DFT results

[PET-MAD-S 1.6 (machine-learned potential)] TaAs (tantalum arsenide) [P-6m2]: lowest q = 0 optical phonon frequency ν_opt (minus sign if imaginary) = 236.4 cm-1
[DFT-PBEsol] SnSiC2 [P63mc]: lowest q = 0 optical phonon frequency ν_opt (minus sign if imaginary) = 82.68 cm-1, ε∞ (isotropic average) = 8.363
[PET-MAD-S 1.6 (machine-learned potential)] Na2WSe4 [Fd-3m]: lowest q = 0 optical phonon frequency ν_opt (minus sign if imaginary) = 34.40 cm-1
[MACE-MPA-0 (machine-learned potential)] BiTeI, two-dimensional (2D) nanosheet: lowest q = 0 optical phonon frequency ν_opt (minus sign if imaginary) = 64.37 cm-1
[MACE-MPA-0 (machine-learned potential)] NbTi3O8 (niobium titanium oxide) [Cm]: lowest q = 0 optical phonon frequency ν_opt (minus sign if imaginary) = 70.00 cm-1
[DFT (LDA)] WC-type MoN [P-6m2]: lowest q = 0 optical phonon frequency ν_opt (minus sign if imaginary) = 520.9 cm-1
[DFT-PBE] YPtBi [F-43m]: lowest q = 0 optical phonon frequency ν_opt (minus sign if imaginary) = 108.7 cm-1
[PET-MAD-S 1.6+D3(BJ) (machine-learned potential)] GaS (gallium sulfide) [R-3m], under uniaxial strain of -1% in the [1-100] direction: lowest q = 0 optical phonon frequency ν_opt (minus sign if imaginary) = 75.23 cm-1
[DFT-PBE] Na2O (sodium oxide) [Pn-3m], lattice fixed to that of Ag2O: lowest q = 0 optical phonon frequency ν_opt (minus sign if imaginary) = -125.9 cm-1
[GFN1-xTB (tight binding)] rhombohedral MoS2, under uniaxial strain of +2.4% in the [11-20] direction (remark: doubtful: it relaxed to a cell whose proportions differ from the given one's by over 8%): lowest q = 0 optical phonon frequency ν_opt (minus sign if imaginary) = 232.0 cm-1
[PET-MAD-S 1.6 (machine-learned potential)] GaInNAs [P3m1]: lowest q = 0 optical phonon frequency ν_opt (minus sign if imaginary) = 77.92 cm-1
[DFT (LDA)] HgZn2PBi [P4mm]: lowest q = 0 optical phonon frequency ν_opt (minus sign if imaginary) = 13.37 cm-1